| crystal | symmetry | system | theory | cell volume per atom [Å³/atom] |
|---|---|---|---|---|
| Al$_2$ZrO$_5$ | Cmcm | +2% biaxial strain in the (001) plane | PET-OMat-S (machine-learned potential) | 11.7 |
| Y$_2$HfSiO$_7$ | Cm | - | RPBE | 15.2 |